DFT results

cadmium lead phosphide (CdPbP2) (I-42d)
functional: DFT-r2SCAN
elastic constant C44: 36.33 GPa
Poisson's ratio (Voigt–Reuss–Hill average): 0.297
longitudinal wave velocity of the polycrystalline aggregate: 3.950 km s⁻¹
shear sound speed (polycrystalline): 2.123 km s⁻¹
elastic Debye temperature θ_D: 235.0 K

molybdenum platinum carbide (Mo2PtC) (P-3m1)
functional: PET-OMAD-S (machine-learned potential)
elastic constant C44: 146.1 GPa
Poisson's ratio (Voigt–Reuss–Hill average): 0.304
longitudinal wave velocity of the polycrystalline aggregate: 5.761 km s⁻¹
shear sound speed (polycrystalline): 3.054 km s⁻¹
elastic Debye temperature θ_D: 434.6 K

Co-Pt-Al compound CoPt2Al4 (R-3m)
functional: PET-OMat-S (machine-learned potential)
elastic constant C44: 74.87 GPa
Poisson's ratio (Voigt–Reuss–Hill average): 0.281
longitudinal wave velocity of the polycrystalline aggregate: 5.345 km s⁻¹
shear sound speed (polycrystalline): 2.951 km s⁻¹
elastic Debye temperature θ_D: 398.0 K

TaNbN (P-3m1)
functional: MACE-MPA-0 (machine-learned potential)
elastic constant C44: 47.66 GPa
Poisson's ratio (Voigt–Reuss–Hill average): 0.381
longitudinal wave velocity of the polycrystalline aggregate: 5.621 km s⁻¹
shear sound speed (polycrystalline): 2.462 km s⁻¹
elastic Debye temperature θ_D: 348.7 K

hafnium gold nitride (HfAuN) (R-3m)
functional: SevenNet-l3i5 (machine-learned potential)
elastic constant C44: 43.98 GPa
Poisson's ratio (Voigt–Reuss–Hill average): 0.383
longitudinal wave velocity of the polycrystalline aggregate: 3.774 km s⁻¹
shear sound speed (polycrystalline): 1.643 km s⁻¹
elastic Debye temperature θ_D: 216.9 K

Mn-Fe-Ni compound Mn2FeNi (I-4m2)
functional: MEAM (force field)
elastic constant C44: 67.14 GPa
Poisson's ratio (Voigt–Reuss–Hill average): 0.353
longitudinal wave velocity of the polycrystalline aggregate: 5.303 km s⁻¹
shear sound speed (polycrystalline): 2.529 km s⁻¹
elastic Debye temperature θ_D: 370.5 K

titanium nickel indium antimonide (Ti2Ni2InSb) (I-42d)
functional: PET-OMat-S (machine-learned potential)
elastic constant C44: 59.89 GPa
Poisson's ratio (Voigt–Reuss–Hill average): 0.276
longitudinal wave velocity of the polycrystalline aggregate: 5.343 km s⁻¹
shear sound speed (polycrystalline): 2.971 km s⁻¹
elastic Debye temperature θ_D: 379.4 K

AgF4Sb (P4/mmm)
functional: PET-MAD-S 1.6 (machine-learned potential)
elastic constant C44: 19.42 GPa
Poisson's ratio (Voigt–Reuss–Hill average): 0.336
longitudinal wave velocity of the polycrystalline aggregate: 4.693 km s⁻¹
shear sound speed (polycrystalline): 2.333 km s⁻¹
elastic Debye temperature θ_D: 319.0 K

Co2PdAl3 (P4/mmm)
functional: SevenNet-l3i5 (machine-learned potential)
elastic constant C44: 67.64 GPa
Poisson's ratio (Voigt–Reuss–Hill average): 0.359
longitudinal wave velocity of the polycrystalline aggregate: 6.301 km s⁻¹
shear sound speed (polycrystalline): 2.951 km s⁻¹
elastic Debye temperature θ_D: 424.9 K

C2ScSe2Y3 (P3m1)
functional: PET-MAD-S 1.6 (machine-learned potential)
elastic constant C44: 74.04 GPa
Poisson's ratio (Voigt–Reuss–Hill average): 0.199
longitudinal wave velocity of the polycrystalline aggregate: 6.030 km s⁻¹
shear sound speed (polycrystalline): 3.696 km s⁻¹
elastic Debye temperature θ_D: 452.8 K

Hf-Co-Ag compound Hf4CoAg (P4/mmm)
functional: MACE-MPA-0 (machine-learned potential)
elastic constant C44: 61.80 GPa
Poisson's ratio (Voigt–Reuss–Hill average): 0.318
longitudinal wave velocity of the polycrystalline aggregate: 3.738 km s⁻¹
shear sound speed (polycrystalline): 1.931 km s⁻¹
elastic Debye temperature θ_D: 240.8 K

rutile MgF2 (P42/mnm)
functional: DFT-HSE06
elastic constant C44: 55.35 GPa
Poisson's ratio (Voigt–Reuss–Hill average): 0.272
longitudinal wave velocity of the polycrystalline aggregate: 7.414 km s⁻¹
shear sound speed (polycrystalline): 4.151 km s⁻¹
elastic Debye temperature θ_D: 619.1 K
lab value: C44 = 56.4 GPa (tetragonal, single crystal, 298 K), Poisson's ratio = 0.271 (polycrystal, 293 K, hot pressed), longitudinal speed of sound = 7.41 km/s (rutile, polycrystal, 298 K, ultrasonic pulse), transverse speed of sound = 4.14 km/s (rutile, polycrystal), Debye temperature = 535 K (tetragonal, single crystal)